Simulation summary

We ran rev-vdW-DF2 on AlCl/Mo(111) (remark: this method missed its lab check on binding energies; some starts fell apart, so it may be short-lived) and found that its harmonic Gibbs free energy of adsorption at 10 Pa and 200 °C is -2.32 eV, its harmonic Gibbs free energy of adsorption at 10 Pa and 300 °C is -2.08 eV and its harmonic Gibbs free energy of adsorption at 10 Pa and 400 °C is -1.84 eV.